Computed values

rhombohedral Sr2Eu(PO4)2 [#166]
functional: r2SCAN
distance to the next valence band of its spin: 0.00 eV

tetragonal Mg4TeSe2S [#115]
functional: r2SCAN+SOC
r2SCAN gap with the coupling: 2.56 eV